DFT results

compound, theory, remark, result
Mo₃Si(100)/YMg(100) junction, r2SCAN+rVV10, -, work of separation (WoS) 2.94 J/m²; minimum distance across the interface d_min 2.66 angstrom; ΔΦ (Mo₃Si relative to YMg) 1.06 eV
Fm-3m Ca(100) on P4/nmm SrHBr(001), r2SCAN+rVV10, this method failed a lab check: work of separation, work of separation (WoS) 0.25 J/m²
Pm-3m HoMg(110) on Pnnm RuAs2(010), r2SCAN+rVV10, this method failed a lab check: work of separation, work of separation (WoS) 2.66 J/m²
SiC₂N₄(100)/SrPo(100) junction, r2SCAN+rVV10, -, work of separation (WoS) 0.63 J/m²; minimum distance across the interface d_min 2.50 angstrom; dipole-induced potential shift at the interface 2.59 eV
I-42d MgGeAs2(110) on I-42d CdGeAs2(110), r2SCAN+rVV10, -, interfacial separation energy per unit area 1.50 J/m²; closest atomic contact across the interface 2.44 angstrom; dipole-induced energy shift at the interface -0.11 eV
Sn(100)/TbNiSb(110) junction, r2SCAN+rVV10, this method failed a lab check: work of separation, work of separation (WoS) 1.38 J/m²
cubic CdS(110)/GaAs(110) junction, r2SCAN+rVV10, -, interfacial separation energy per unit area 1.43 J/m²; closest atomic contact across the interface 2.34 angstrom; dipole-induced energy shift at the interface 0.06 eV
LaN(100)/AlSb(110) junction, r2SCAN+rVV10, -, work of separation (WoS) 1.02 J/m²; minimum distance across the interface d_min 1.84 angstrom; dipole-induced potential shift at the interface -2.17 eV
Pna21 CdP2(110) on Pca21 ZrO2(210), r2SCAN+rVV10, -, work of separation (WoS) 1.02 J/m²; minimum distance across the interface d_min 2.17 angstrom; dipole-induced potential shift at the interface 0.73 eV
tetragonal YSi₂(001)/NiAl(110) junction, r2SCAN+rVV10, -, work of separation (WoS) 2.44 J/m²; minimum distance across the interface d_min 2.31 angstrom; ΔΦ (YSi₂ relative to NiAl) -0.32 eV
Fm-3m GeTe(100) on F-43m AlAs(110), r2SCAN+rVV10, -, work of separation (WoS) 0.69 J/m²; minimum distance across the interface d_min 2.53 angstrom; dipole-induced potential shift at the interface -0.92 eV
P63/m Nb3Te4(10-10) on I-42d AgGaTe2(110), r2SCAN+rVV10, this method failed a lab check: work of separation, work of separation (WoS) 0.78 J/m²